Simulation summary

When Ta5Mo3 in C2/m, #12 is calculated with r²SCAN, the C_abs/V of a small sphere in water (400–700 nm) is 11 μm²/μm³ and the C_abs/V of a small sphere in water (700–1350 nm) is 4.5 μm²/μm³.
We ran r2SCAN shifted to the HSE06 gap on CsTlCuF6 in Imma, #74 and found that its RI at 589 nm (along a) is 1.62, its index of refraction along b at a wavelength of 589 nm is 1.56 and its refractive index at 589 nm for light polarized along c is 1.59.
When MnSn2I6 in P-31m, #162 is calculated with r2SCAN+U+rVV10, the electric field gradient V_zz at I is 4.91 ×10²¹ V/m², the η_Q(I) is 0.84, the magnitude of e²qQ/h at the I site is 81.7 MHz and the highest NQR transition frequency for I is 22.2 MHz.
When Eu2ZnVO2Se2 in P3m1 is calculated with HSE, the calculated E_gap is 1.0 eV.
When TlAg6O8(NO3) in Fmm2, #42 is calculated with r²SCAN, the n(Tl 6s) per atom summed over filled states is 0.9, the E_F-referenced center of mass of the occupied Tl 6s partial DOS is -5.73 eV, the n(Tl 6p) per atom summed over filled states is 0.7, the E_F-referenced center of mass of the occupied Tl 6p partial DOS is -3.99 eV, the n(Ag 4d) per atom summed over filled states is 9.3 and the E_F-referenced center of mass of the occupied Ag 4d partial DOS is -4.10 eV.
We ran r²SCAN on Hf6IrN in P-1, #2 and found that its ρλ figure of merit along the worst transport axis is 40.8 ×10⁻¹⁶ Ω m².
We ran r²SCAN on Ir2PtZn8 in Cmmm, #65 and found that its spectral width of the hyperbolic regime is 0.00 eV and its average interband ε₂ between 800 and 2500 nm is 41.
When Ba2SiN2 in Cmce, #64 is calculated with r²SCAN, the reflectance at 450 nm is 19 %, the reflectance at 550 nm is 22 %, the reflectance at 633 nm is 19 % and the reflectance at 650 nm is 19 %.